amorphous In-Ga-O with In:Ga = 1:5, In atom (with a share of the trapped electrons; neighbours O at 2.13, 2.20, 2.29 and 2.32 Å; nearest metal Ga at 2.86 Å; 1.69 Å from the defect) at an O vacancy (charge 0; the missing O was bonded to 1 In and 2 Ga; nearest metals Ga at 1.4 Å, In at 1.7 Å, Ga at 2.6 Å, Ga at 3.5 Å and Ga at 3.5 Å); r2SCAN (remark: a learned potential made the glass; includes a lasting rearrangement of the glass); change in s-orbital occupation in the atomic sphere relative to the same atom in the defect-free structure 0.11
amorphous In-Ga-Zn oxide (In:Ga:Zn = 3:2:1), In atom (with a share of the trapped electrons; neighbours O at 2.12, 2.18, 2.20 and 2.32 Å; nearest metal Ga at 2.68 Å; 2.12 Å from the defect) at an O vacancy (charge 0; the missing O was bonded to 2 In, 1 Ga and 1 Zn; nearest metals Ga at 1.5 Å, In at 2.1 Å, In at 2.6 Å, Zn at 2.9 Å and Zn at 3.0 Å); r2SCAN (remark: a learned potential made the glass); change in s-orbital occupation in the atomic sphere relative to the same atom in the defect-free structure 0.09